Relaxed structures from a DFT study of Sc on Si's site at the Si core of the basal 90° Shockley partial in SiC (P63mc)

They can include metastable forms and reference structures, such as a clean host or a free molecule. Learned potentials proposed many of the starting structures, and made any amorphous part.

The defect in the dipole's cell (C448ScSi447, charge -1), relaxed in r2SCAN:
896
Lattice="19.5527 -20.1928 -1.5565 17.7566 20.1928 1.5522 0 0 12.3107" pbc="T T T"
Si 8.973 -2.387 -0.184
C 8.887 -5.504 -0.063
Si 30.391 -2.066 -0.074
C 17.585 -17.963 -0.016
Si 19.371 -17.344 -0.011
C 19.459 -15.449 -0.012
Si 15.947 -14.785 -0.015
Si 21.244 -14.826 -0.012
C 15.978 -12.894 -0.013
C 21.284 -12.924 -0.013
Si 14.21 -12.271 -0.014
Si 19.511 -12.291 -0.012
Si 24.852 -12.311 -0.019
C 14.205 -10.396 -0.014
C 19.518 -10.398 -0.011
C 24.863 -10.401 -0.013
Si 12.428 -9.789 -0.016
Si 17.739 -9.767 -0.011
Si 23.079 -9.761 -0.011
Si 28.431 -9.754 -0.015
C 12.409 -7.914 -0.02
C 17.715 -7.874 -0.009
C 23.067 -7.853 -0.007
C 28.436 -7.824 -0.008
Si 8.881 -7.354 -0.036
Si 14.168 -7.282 -0.012
Si 19.484 -7.245 -0.007
Si 24.848 -7.207 -0.007
Si 30.222 -7.179 -0.009
C 14.126 -5.405 -0.007
C 19.429 -5.355 -0.003
C 24.811 -5.304 -0.002
C 30.239 -5.246 -0.008
Si 10.641 -4.887 -0.018
Si 5.406 -4.814 -0.022
Si 15.87 -4.749 -0.003
Si 21.193 -4.713 -0.003
Si 32.078 -4.681 -0.008
Si 26.596 -4.636 0.01
C 10.651 -3.056 -0.007
C 5.491 -2.928 -0.019
C 15.77 -2.858 0.006
C 21.079 -2.819 -0.002
C 32.167 -2.797 -0.011
C 26.51 -2.729 0.034
Si 13.987 -2.254 0.007
Si 3.789 -2.24 0.01
Si 19.264 -2.203 0.003
Si 24.642 -2.14 0.01
C 13.785 -0.366 0.031
C 19.061 -0.318 0.008
C 24.376 -0.263 0.029
C 36.019 -0.302 -0.008
C 4.058 -0.347 0.07
Si 5.933 0.242 0.122
Si 11.992 0.229 0.073
Si 9.407 0.204 1.203
C 8.071 -3.029 1.363
C 8.97 2.096 1.414
C 20.237 -17.981 1.532
C 22.123 -15.468 1.529
C 16.811 -15.43 1.524
Si 23.921 -14.853 1.522
Si 18.585 -14.81 1.526
C 13.328 -12.874 1.525
C 18.625 -12.913 1.527
C 23.954 -12.941 1.522
Si 16.857 -12.281 1.526
Si 22.177 -12.3 1.526
C 11.548 -10.407 1.524
C 16.859 -10.396 1.528
C 22.187 -10.4 1.528
C 27.538 -10.407 1.523
Si 9.772 -9.808 1.52
Si 15.083 -9.775 1.526
Si 20.404 -9.767 1.529
Si 25.758 -9.755 1.526
C 9.762 -7.942 1.51
C 15.06 -7.891 1.526
C 20.384 -7.867 1.532
C 25.756 -7.833 1.532
Si 11.527 -7.325 1.525
Si 16.82 -7.258 1.53
Si 22.159 -7.234 1.533
Si 27.542 -7.176 1.534
C 6.255 -5.458 1.515
C 11.506 -5.463 1.53
C 16.767 -5.372 1.535
C 22.107 -5.34 1.537
C 27.532 -5.251 1.544
Si 8.027 -4.878 1.457
Si 13.238 -4.787 1.531
Si 18.521 -4.729 1.537
Si 23.88 -4.689 1.538
Si 29.336 -4.569 1.53
C 2.889 -2.873 1.54
C 13.165 -2.895 1.545
C 18.408 -2.836 1.541
C 23.764 -2.796 1.543
C 29.346 -2.58 1.53
Si 6.372 -2.359 1.526
Si 11.394 -2.311 1.528
Si 16.608 -2.218 1.547
Si 21.934 -2.187 1.542
Si 33.113 -2.166 1.524
C 1.351 -0.318 1.549
C 21.706 -0.305 1.542
C 33.38 -0.28 1.508
Si 19.906 0.322 1.546
Sc 29.691 0.274 1.472
Si 35.167 0.336 1.527
C 19.737 2.214 1.547
C 30.108 2.416 1.542
Si 5.184 2.795 1.544
Si 10.754 2.759 1.517
Si 16.158 2.821 1.549
Si 21.486 2.854 1.547
Si 31.858 2.908 1.533
C 5.251 4.696 1.536
C 10.69 4.661 1.532
C 16.07 4.712 1.545
C 21.404 4.739 1.547
C 31.944 4.806 1.537
Si 7.058 5.308 1.509
Si 12.471 5.318 1.541
Si 17.842 5.352 1.545
Si 23.16 5.385 1.548
Si 28.437 5.463 1.539
C 7.078 7.23 1.527
C 12.444 7.229 1.542
C 17.799 7.248 1.544
C 23.123 7.269 1.544
C 28.426 7.331 1.538
Si 10.655 7.859 1.538
Si 16.014 7.87 1.544
Si 21.347 7.879 1.544
Si 26.653 7.914 1.542
C 10.655 9.777 1.543
C 16.006 9.764 1.544
C 21.329 9.759 1.542
C 26.642 9.777 1.535
Si 14.228 10.406 1.543
Si 19.559 10.392 1.543
Si 24.867 10.38 1.538
C 24.864 12.249 1.534
C 14.249 12.309 1.545
C 19.571 12.283 1.544
Si 16.037 12.931 1.545
Si 21.345 12.896 1.541
C 16.093 14.823 1.547
C 21.388 14.778 1.542
Si 17.888 15.45 1.548
Si 16.254 17.997 1.55
Si 27.403 -2.061 1.578
C 11.156 -0.42 1.594
C 16.393 -0.332 1.563
Si 3.154 0.301 1.567
Si 14.572 0.285 1.586
Si 25.245 0.397 1.573
C 3.357 2.193 1.55
C 14.385 2.178 1.553
C 24.995 2.272 1.561
Si 26.699 2.973 1.566
C 26.676 4.838 1.556
C 18.006 17.345 1.554
C 27.108 -0.168 1.679
C 6.747 -0.524 1.758
C 8.279 -0.528 2.471
Si 8.807 -2.358 2.906
Si 8.88 -7.341 3.044
C 8.876 -5.48 3.02
Si 10.615 -4.832 3.05
Si 7.943 2.719 2.973
C 7.957 4.642 3.027
C 17.581 -17.962 3.063
Si 19.368 -17.343 3.067
C 19.456 -15.449 3.066
Si 15.946 -14.787 3.062
Si 21.242 -14.825 3.066
C 15.976 -12.898 3.065
C 21.282 -12.923 3.065
Si 14.208 -12.276 3.065
Si 19.51 -12.291 3.066
Si 24.854 -12.313 3.058
C 14.206 -10.401 3.066
C 19.517 -10.399 3.068
C 24.864 -10.402 3.064
Si 12.431 -9.794 3.062
Si 17.739 -9.769 3.068
Si 23.079 -9.763 3.067
Si 28.43 -9.754 3.063
C 12.416 -7.924 3.059
C 17.714 -7.875 3.07
C 23.066 -7.855 3.071
C 28.435 -7.824 3.072
Si 14.17 -7.283 3.064
Si 19.483 -7.246 3.071
Si 24.847 -7.21 3.072
Si 30.222 -7.18 3.066
C 14.129 -5.405 3.066
C 19.426 -5.357 3.076
C 24.809 -5.307 3.078
C 30.24 -5.248 3.068
Si 5.407 -4.82 3.064
Si 15.87 -4.747 3.074
Si 21.191 -4.715 3.077
Si 32.081 -4.688 3.066
Si 26.593 -4.638 3.087
C 5.496 -2.942 3.073
C 10.574 -2.936 3.058
C 15.767 -2.853 3.083
C 21.072 -2.823 3.081
C 32.174 -2.81 3.063
C 26.502 -2.732 3.107
Si 3.785 -2.25 3.08
Si 13.978 -2.247 3.089
Si 19.259 -2.203 3.081
Si 24.632 -2.15 3.085
Si 30.405 -2.082 3.1
C 3.976 -0.351 3.109
C 13.7 -0.365 3.143
C 19.049 -0.318 3.079
C 24.351 -0.274 3.07
C 30.885 -0.314 3.149
C 36.015 -0.301 3.076
Si 5.767 0.239 3.146
Si 0.509 0.319 3.093
Si 17.25 0.309 3.09
Si 22.542 0.342 3.075
Si 32.559 0.356 3.055
C 6.072 2.13 3.067
C 11.665 2.121 3.088
C 17.075 2.203 3.085
C 22.371 2.233 3.085
C 32.713 2.257 3.07
C 27.539 2.412 3.133
Si 2.489 2.829 3.092
Si 13.456 2.783 3.092
Si 18.832 2.839 3.083
Si 24.108 2.884 3.093
Si 34.482 2.869 3.073
Si 29.297 3.018 3.065
C 13.379 4.682 3.082
C 18.745 4.726 3.082
C 24.046 4.768 3.088
C 29.3 4.876 3.086
Si 9.76 5.281 3.066
Si 15.16 5.336 3.084
Si 20.507 5.366 3.082
Si 25.794 5.433 3.091
Si 31.074 5.441 3.072
C 9.759 7.211 3.076
C 15.122 7.239 3.083
C 20.465 7.256 3.081
C 25.772 7.305 3.083
Si 7.978 7.865 3.07
Si 13.333 7.865 3.082
Si 18.686 7.875 3.082
Si 23.998 7.895 3.081
Si 29.311 7.92 3.079
C 13.329 9.771 3.083
C 18.672 9.762 3.082
C 23.983 9.764 3.077
Si 11.549 10.429 3.081
Si 16.898 10.399 3.082
Si 22.211 10.385 3.08
C 16.917 12.296 3.084
C 22.215 12.266 3.079
C 11.562 12.355 3.084
Si 18.698 12.916 3.083
Si 23.988 12.866 3.072
Si 13.364 12.955 3.083
C 13.408 14.846 3.084
C 18.752 14.806 3.085
Si 20.536 15.426 3.084
Si 15.217 15.47 3.086
C 15.329 17.365 3.087
Si 18.911 17.979 3.093
Si 11.822 0.22 3.189
Si 27.734 0.581 3.39
Si 8.341 0.213 4.294
Si 29.953 0.522 4.438
C 8.057 -3.008 4.497
C 8.799 2.082 4.503
C 20.235 -17.979 4.605
C 22.122 -15.466 4.603
C 16.805 -15.435 4.602
Si 23.92 -14.851 4.597
Si 18.582 -14.813 4.605
C 13.322 -12.887 4.603
C 18.622 -12.915 4.605
C 23.954 -12.94 4.597
Si 16.854 -12.284 4.605
Si 22.177 -12.299 4.603
C 11.549 -10.406 4.601
C 16.858 -10.398 4.606
C 22.188 -10.399 4.606
C 27.537 -10.409 4.599
Si 9.772 -9.809 4.595
Si 15.082 -9.775 4.604
Si 20.405 -9.766 4.607
Si 25.757 -9.757 4.604
C 9.763 -7.944 4.582
C 15.059 -7.89 4.605
C 20.385 -7.866 4.61
C 25.754 -7.836 4.61
Si 11.526 -7.322 4.588
Si 16.819 -7.257 4.608
Si 22.161 -7.232 4.611
Si 27.538 -7.18 4.615
C 6.255 -5.464 4.596
C 11.504 -5.457 4.583
C 16.766 -5.372 4.613
C 22.11 -5.337 4.616
C 27.523 -5.254 4.627
Si 8.018 -4.869 4.556
Si 13.245 -4.797 4.605
Si 18.52 -4.729 4.615
Si 23.885 -4.686 4.62
Si 29.324 -4.594 4.611
C 2.892 -2.868 4.621
C 13.18 -2.917 4.616
C 18.406 -2.836 4.62
C 23.774 -2.79 4.63
C 29.311 -2.636 4.612
Si 11.414 -2.364 4.628
Si 6.376 -2.3 4.609
Si 16.609 -2.218 4.622
Si 21.931 -2.182 4.621
Si 33.118 -2.16 4.598
C 1.366 -0.319 4.641
C 16.406 -0.331 4.629
C 21.675 -0.301 4.603
C 33.388 -0.274 4.61
Si 14.597 0.287 4.644
Si 19.886 0.322 4.615
Si 35.17 0.338 4.619
Si 25.092 0.368 4.64
C 3.372 2.187 4.634
C 14.401 2.181 4.626
C 19.725 2.216 4.621
C 24.965 2.27 4.643
C 30.118 2.376 4.606
Si 10.685 2.686 4.6
Si 5.204 2.781 4.628
Si 16.165 2.824 4.624
Si 21.473 2.857 4.619
Si 31.881 2.924 4.604
C 10.657 4.621 4.612
C 5.259 4.686 4.616
C 16.075 4.713 4.622
C 21.399 4.743 4.62
C 26.663 4.84 4.642
C 31.936 4.804 4.613
Si 7.065 5.295 4.588
Si 12.454 5.298 4.618
Si 17.845 5.354 4.622
Si 23.151 5.398 4.617
Si 28.429 5.456 4.625
C 7.081 7.222 4.604
C 12.436 7.218 4.619
C 17.801 7.249 4.621
C 23.119 7.278 4.617
C 28.424 7.325 4.622
Si 10.653 7.859 4.615
Si 16.015 7.871 4.621
Si 21.344 7.882 4.619
Si 26.651 7.913 4.62
C 10.655 9.778 4.618
C 16.006 9.765 4.621
C 21.328 9.761 4.619
C 26.641 9.775 4.612
Si 14.228 10.408 4.621
Si 19.557 10.393 4.621
Si 24.867 10.381 4.615
C 14.248 12.312 4.622
C 19.57 12.283 4.622
C 24.864 12.253 4.611
Si 16.037 12.932 4.622
Si 21.344 12.895 4.619
C 16.092 14.824 4.624
C 21.387 14.776 4.621
Si 17.888 15.451 4.625
C 18.005 17.348 4.631
Si 16.251 17.997 4.628
Si 27.363 -2.069 4.667
C 6.596 -0.404 4.688
Si 3.182 0.296 4.666
Si 26.674 2.98 4.663
C 11.026 -0.534 4.839
C 26.87 -0.231 4.805
C 9.484 -0.554 5.514
Si 8.973 -2.387 5.971
C 17.58 -17.965 6.137
Si 19.369 -17.345 6.143
C 19.457 -15.45 6.143
Si 15.938 -14.797 6.141
Si 21.243 -14.827 6.143
C 15.97 -12.904 6.142
C 21.283 -12.924 6.142
Si 14.205 -12.276 6.141
Si 19.51 -12.292 6.143
Si 24.852 -12.312 6.136
C 14.203 -10.4 6.141
C 19.518 -10.399 6.145
C 24.863 -10.402 6.142
Si 12.428 -9.788 6.139
Si 17.739 -9.768 6.144
Si 23.08 -9.76 6.145
Si 28.431 -9.759 6.14
C 12.409 -7.913 6.135
C 17.715 -7.875 6.146
C 23.069 -7.851 6.149
C 28.438 -7.834 6.146
Si 8.88 -7.355 6.119
Si 14.168 -7.282 6.143
Si 19.483 -7.245 6.149
Si 30.229 -7.199 6.137
C 8.887 -5.505 6.092
C 14.126 -5.404 6.148
C 30.252 -5.286 6.131
Si 10.642 -4.887 6.137
Si 5.407 -4.815 6.133
Si 32.073 -4.679 6.139
C 10.652 -3.055 6.148
C 5.491 -2.928 6.136
C 32.154 -2.776 6.132
Si 30.362 -2.094 6.124
C 24.218 -0.274 6.14
C 30.624 -0.207 6.076
Si 22.479 0.343 6.15
Si 32.491 0.372 6.112
C 11.692 2.122 6.144
C 32.695 2.259 6.147
Si 7.955 2.723 6.091
C 7.961 4.645 6.126
Si 9.761 5.285 6.145
Si 7.978 7.865 6.146
Si 24.852 -7.205 6.151
C 19.427 -5.355 6.153
C 24.819 -5.296 6.159
Si 15.87 -4.748 6.153
Si 21.19 -4.713 6.155
Si 26.609 -4.623 6.185
C 15.771 -2.856 6.162
C 21.07 -2.818 6.16
C 26.547 -2.691 6.24
Si 13.987 -2.253 6.162
Si 3.79 -2.24 6.165
Si 19.257 -2.2 6.161
Si 24.628 -2.127 6.183
C 13.787 -0.365 6.188
C 4.061 -0.348 6.225
C 19.047 -0.315 6.165
C 36.022 -0.303 6.151
Si 11.993 0.229 6.229
Si 0.504 0.321 6.168
Si 17.24 0.31 6.174
C 6.103 2.139 6.184
C 17.071 2.203 6.167
C 22.346 2.239 6.158
C 27.509 2.361 6.213
Si 2.486 2.831 6.166
Si 13.469 2.795 6.156
Si 18.83 2.838 6.164
Si 24.068 2.927 6.157
Si 29.267 2.945 6.163
Si 34.477 2.865 6.152
C 13.385 4.689 6.158
C 18.745 4.726 6.162
C 24.03 4.797 6.156
C 29.292 4.823 6.161
Si 15.164 5.339 6.159
Si 20.507 5.367 6.161
Si 25.784 5.445 6.171
Si 31.063 5.423 6.153
C 9.76 7.213 6.152
C 15.124 7.241 6.159
C 20.465 7.257 6.16
C 25.768 7.312 6.161
Si 13.334 7.863 6.157
Si 18.686 7.875 6.16
Si 23.994 7.897 6.158
Si 29.31 7.922 6.156
C 13.331 9.769 6.158
C 18.671 9.762 6.16
C 23.981 9.766 6.154
Si 11.552 10.424 6.155
Si 16.897 10.399 6.16
Si 22.21 10.386 6.157
C 11.566 12.346 6.155
C 16.916 12.297 6.161
C 22.215 12.266 6.157
Si 18.697 12.917 6.161
Si 23.989 12.863 6.152
Si 13.364 12.956 6.161
C 18.751 14.807 6.163
C 13.409 14.851 6.163
Si 20.537 15.428 6.162
Si 15.218 15.471 6.163
C 15.33 17.366 6.165
Si 18.912 17.979 6.174
Si 5.934 0.242 6.277
Si 27.163 0.545 6.507
Si 9.407 0.205 7.358
C 8.071 -3.029 7.519
Si 8.027 -4.878 7.612
Si 25.077 0.53 7.583
C 8.971 2.096 7.569
C 20.238 -17.981 7.684
C 22.123 -15.468 7.683
C 16.809 -15.432 7.679
Si 23.921 -14.853 7.677
Si 18.584 -14.811 7.68
C 13.326 -12.879 7.68
C 18.623 -12.913 7.681
C 23.954 -12.941 7.677
Si 16.855 -12.283 7.68
Si 22.177 -12.299 7.681
C 11.549 -10.405 7.677
C 16.858 -10.398 7.681
C 22.188 -10.398 7.683
C 27.538 -10.41 7.678
Si 9.772 -9.807 7.676
Si 15.082 -9.776 7.68
Si 20.405 -9.766 7.684
Si 25.758 -9.757 7.682
C 9.762 -7.941 7.665
C 15.06 -7.892 7.681
C 20.385 -7.866 7.687
C 25.757 -7.837 7.687
Si 11.527 -7.325 7.68
Si 16.82 -7.257 7.685
Si 22.161 -7.231 7.688
Si 27.545 -7.189 7.688
C 6.255 -5.458 7.67
C 11.506 -5.463 7.685
C 16.767 -5.371 7.691
C 22.109 -5.336 7.693
C 27.55 -5.273 7.697
Si 13.238 -4.786 7.687
Si 18.52 -4.728 7.693
Si 23.882 -4.683 7.696
Si 29.379 -4.65 7.686
C 2.89 -2.873 7.695
C 13.166 -2.895 7.7
C 18.406 -2.834 7.701
C 23.761 -2.791 7.703
C 29.447 -2.759 7.683
Si 6.372 -2.359 7.681
Si 11.395 -2.311 7.683
Si 16.607 -2.217 7.704
Si 21.929 -2.18 7.7
Si 33.108 -2.164 7.679
Si 27.654 -2.095 7.744
C 11.156 -0.42 7.75
C 1.356 -0.319 7.703
C 16.395 -0.331 7.724
C 21.68 -0.298 7.704
C 33.354 -0.275 7.652
Si 3.157 0.3 7.721
Si 14.573 0.285 7.745
Si 19.891 0.324 7.708
Si 35.159 0.336 7.676
Si 29.934 0.401 7.669
C 3.359 2.192 7.705
C 14.386 2.178 7.709
C 19.727 2.217 7.704
C 30.081 2.296 7.7
C 24.909 2.384 7.707
Si 5.184 2.795 7.699
Si 10.755 2.758 7.672
Si 16.16 2.821 7.706
Si 21.473 2.859 7.702
Si 31.856 2.893 7.693
Si 26.66 3.001 7.74
C 5.252 4.696 7.691
C 10.69 4.661 7.687
C 16.072 4.712 7.701
C 21.399 4.744 7.702
C 31.922 4.782 7.693
C 26.663 4.856 7.715
Si 7.058 5.308 7.664
Si 12.472 5.318 7.696
Si 17.844 5.352 7.701
Si 23.15 5.399 7.705
Si 28.429 5.459 7.696
C 7.079 7.23 7.682
C 12.445 7.228 7.697
C 17.8 7.248 7.7
C 23.119 7.279 7.699
C 28.426 7.327 7.693
Si 10.656 7.858 7.693
Si 16.015 7.87 7.699
Si 21.343 7.882 7.699
Si 26.651 7.917 7.696
C 10.658 9.776 7.696
C 16.006 9.764 7.699
C 21.327 9.761 7.697
C 26.643 9.779 7.69
Si 14.227 10.406 7.699
Si 19.557 10.393 7.698
Si 24.866 10.379 7.693
C 24.863 12.248 7.689
C 14.247 12.312 7.7
C 19.57 12.284 7.699
Si 16.036 12.932 7.7
Si 21.345 12.896 7.696
C 16.091 14.825 7.702
C 21.388 14.778 7.697
Si 17.888 15.45 7.703
C 18.004 17.345 7.709
Si 16.252 17.998 7.704
C 28.16 -0.246 7.828
C 6.747 -0.524 7.914
C 8.279 -0.528 8.627
Si 8.807 -2.358 9.061
Si 7.944 2.72 9.128
C 17.585 -17.961 9.215
Si 19.37 -17.342 9.221
C 19.458 -15.448 9.219
Si 15.95 -14.784 9.22
Si 21.242 -14.825 9.22
C 15.978 -12.895 9.22
C 21.283 -12.923 9.219
Si 14.21 -12.274 9.22
Si 19.51 -12.291 9.22
Si 24.854 -12.314 9.214
C 14.206 -10.399 9.219
C 19.518 -10.398 9.222
C 24.865 -10.403 9.22
Si 12.431 -9.793 9.217
Si 17.739 -9.768 9.221
Si 23.081 -9.761 9.222
Si 28.431 -9.758 9.219
C 12.415 -7.924 9.214
C 17.715 -7.874 9.224
C 23.07 -7.851 9.226
C 28.438 -7.833 9.228
Si 8.88 -7.341 9.2
Si 14.17 -7.283 9.219
Si 19.484 -7.245 9.226
Si 24.853 -7.205 9.226
Si 30.23 -7.198 9.231
C 8.876 -5.48 9.175
C 14.129 -5.405 9.221
C 19.428 -5.355 9.231
C 24.822 -5.297 9.228
C 30.255 -5.285 9.238
Si 5.407 -4.82 9.219
Si 10.615 -4.832 9.205
Si 15.869 -4.747 9.229
Si 21.192 -4.712 9.233
Si 32.081 -4.686 9.23
Si 26.612 -4.626 9.222
C 5.496 -2.942 9.228
C 10.574 -2.936 9.213
C 15.767 -2.853 9.239
C 21.073 -2.818 9.239
C 32.176 -2.794 9.234
C 26.558 -2.702 9.212
Si 3.785 -2.25 9.235
Si 13.978 -2.248 9.245
Si 19.261 -2.202 9.241
Si 24.671 -2.122 9.206
Si 30.405 -2.087 9.217
C 19.059 -0.317 9.249
C 36.018 -0.302 9.219
C 24.383 -0.243 9.176
C 30.796 -0.234 9.16
Si 0.511 0.319 9.242
Si 22.557 0.352 9.218
Si 32.548 0.361 9.212
C 6.072 2.13 9.223
C 11.665 2.121 9.244
C 17.077 2.203 9.245
C 22.357 2.24 9.243
C 32.711 2.258 9.225
Si 2.49 2.829 9.246
Si 13.457 2.783 9.248
Si 18.835 2.839 9.244
Si 34.484 2.868 9.228
Si 29.282 2.995 9.242
C 7.957 4.643 9.182
C 13.38 4.682 9.238
C 18.747 4.726 9.241
C 29.301 4.856 9.228
Si 9.761 5.281 9.221
Si 15.161 5.335 9.24
Si 20.509 5.366 9.243
Si 31.072 5.435 9.234
Si 25.785 5.452 9.249
C 9.76 7.211 9.231
C 15.123 7.239 9.238
C 20.466 7.256 9.239
C 25.768 7.318 9.237
Si 7.978 7.864 9.225
Si 13.334 7.863 9.238
Si 18.686 7.875 9.239
Si 23.994 7.899 9.239
Si 29.311 7.923 9.231
C 13.331 9.769 9.238
C 18.671 9.762 9.237
C 23.98 9.767 9.234
Si 11.552 10.425 9.237
Si 16.897 10.399 9.238
Si 22.21 10.387 9.236
C 11.565 12.347 9.239
C 16.916 12.297 9.239
C 22.214 12.267 9.235
Si 18.697 12.917 9.239
Si 23.988 12.866 9.228
Si 13.362 12.958 9.238
C 18.751 14.806 9.241
C 13.405 14.857 9.238
Si 20.536 15.425 9.239
Si 15.216 15.473 9.241
C 15.324 17.369 9.241
Si 18.911 17.978 9.248
C 3.977 -0.351 9.265
C 13.7 -0.365 9.3
Si 5.768 0.239 9.301
Si 11.822 0.22 9.345
Si 17.255 0.31 9.254
C 27.526 2.389 9.269
Si 24.076 2.925 9.257
C 24.034 4.798 9.253
Si 27.867 0.562 9.494
Si 8.341 0.213 10.449
C 9.763 -7.944 10.738
Si 11.526 -7.322 10.744
C 11.504 -5.457 10.738
Si 8.018 -4.869 10.711
C 8.057 -3.007 10.652
C 29.32 -2.627 10.743
C 33.405 -0.275 10.742
Si 29.929 0.525 10.692
C 8.798 2.082 10.659
Si 7.065 5.294 10.744
C 20.236 -17.979 10.76
Si 22.039 -17.361 10.765
C 22.122 -15.466 10.758
C 16.813 -15.43 10.757
Si 23.92 -14.851 10.752
Si 18.586 -14.811 10.759
C 13.328 -12.875 10.758
C 18.626 -12.913 10.76
C 23.954 -12.94 10.753
Si 16.858 -12.28 10.76
Si 22.177 -12.299 10.758
C 11.549 -10.406 10.756
C 16.859 -10.395 10.76
C 22.188 -10.399 10.76
C 27.538 -10.409 10.756
Si 9.772 -9.808 10.751
Si 15.083 -9.773 10.759
Si 20.405 -9.765 10.761
Si 25.758 -9.756 10.759
C 15.059 -7.889 10.759
C 20.387 -7.864 10.764
C 25.755 -7.835 10.764
Si 16.82 -7.257 10.763
Si 22.163 -7.229 10.765
Si 27.539 -7.179 10.764
C 6.255 -5.464 10.752
C 16.766 -5.372 10.768
C 22.115 -5.332 10.768
C 27.526 -5.253 10.771
Si 13.245 -4.798 10.761
Si 18.52 -4.729 10.77
Si 23.892 -4.677 10.766
Si 29.328 -4.589 10.758
C 2.892 -2.867 10.775
C 13.179 -2.917 10.772
C 18.406 -2.837 10.777
C 23.794 -2.774 10.761
Si 11.413 -2.364 10.784
Si 6.376 -2.3 10.764
Si 16.609 -2.219 10.779
Si 21.95 -2.18 10.77
Si 33.125 -2.158 10.766
Si 27.375 -2.073 10.794
C 6.596 -0.404 10.843
C 1.365 -0.318 10.794
C 16.407 -0.332 10.787
C 21.74 -0.297 10.776
C 26.858 -0.252 10.797
Si 3.181 0.296 10.821
Si 14.598 0.287 10.801
Si 19.919 0.323 10.782
Si 35.177 0.338 10.759
Si 25.14 0.388 10.76
C 3.372 2.187 10.789
C 14.402 2.181 10.782
C 19.735 2.215 10.784
C 24.97 2.28 10.777
C 30.138 2.394 10.767
Si 10.685 2.686 10.756
Si 5.204 2.781 10.783
Si 16.167 2.824 10.782
Si 21.483 2.853 10.787
Si 31.889 2.928 10.77
Si 26.675 2.995 10.795
C 10.657 4.621 10.767
C 5.258 4.686 10.771
C 16.075 4.713 10.778
C 21.403 4.74 10.783
C 31.944 4.811 10.769
C 26.665 4.853 10.781
Si 12.454 5.298 10.773
Si 17.845 5.354 10.779
Si 23.154 5.397 10.79
Si 28.432 5.462 10.773
C 7.081 7.222 10.76
C 12.436 7.217 10.774
C 17.801 7.249 10.777
C 23.12 7.277 10.782
C 28.425 7.33 10.769
Si 10.653 7.859 10.771
Si 16.015 7.871 10.777
Si 21.344 7.882 10.779
Si 26.652 7.916 10.775
C 10.657 9.777 10.775
C 16.006 9.765 10.776
C 21.328 9.761 10.775
C 26.641 9.777 10.768
Si 14.228 10.408 10.776
Si 19.557 10.393 10.776
Si 24.867 10.382 10.771
C 14.247 12.314 10.777
C 19.569 12.283 10.777
C 24.864 12.254 10.766
Si 16.037 12.933 10.778
Si 21.344 12.895 10.775
C 16.091 14.826 10.779
C 21.387 14.776 10.776
Si 17.888 15.451 10.78
C 18.004 17.348 10.785
Si 16.251 17.998 10.782
C 11.025 -0.534 10.994
C 9.483 -0.554 11.67
C 30.827 -0.284 12.089
Si 7.954 2.723 12.247
Si 0.502 0.321 12.321
Si 17.247 0.309 12.328
Si 22.569 0.342 12.332
Si 32.533 0.364 12.271
Si 27.687 0.542 12.256
C 6.102 2.139 12.339
C 11.691 2.122 12.299
C 17.074 2.202 12.323
C 22.378 2.233 12.324
C 32.714 2.261 12.303
C 27.527 2.412 12.323
Si 13.468 2.795 12.311
Si 18.835 2.836 12.321
Si 24.116 2.883 12.327
Si 34.484 2.868 12.308
Si 29.294 2.988 12.319
C 7.96 4.645 12.282
C 13.384 4.689 12.313
C 18.746 4.725 12.318
C 24.049 4.768 12.324
C 29.301 4.863 12.304
Si 9.761 5.285 12.301
Si 15.163 5.339 12.314
Si 20.508 5.364 12.319
Si 25.795 5.437 12.326
Si 31.074 5.437 12.311
C 9.76 7.213 12.308
C 15.124 7.241 12.315
C 20.465 7.255 12.317
C 25.772 7.307 12.316
Si 7.978 7.865 12.303
Si 13.334 7.863 12.312
Si 18.686 7.874 12.316
Si 23.998 7.896 12.317
Si 29.312 7.922 12.309
C 13.331 9.769 12.314
C 18.672 9.762 12.315
C 23.983 9.765 12.311
Si 11.551 10.425 12.317
Si 16.898 10.399 12.316
Si 22.211 10.385 12.313
C 11.566 12.346 12.324
C 16.916 12.297 12.316
C 22.215 12.266 12.312
Si 18.697 12.917 12.316
Si 23.989 12.863 12.307
Si 13.364 12.956 12.319
C 13.411 14.85 12.322
C 18.751 14.807 12.318
Si 20.537 15.428 12.318
Si 15.219 15.471 12.321
C 15.335 17.364 12.322
Si 18.912 17.979 12.328
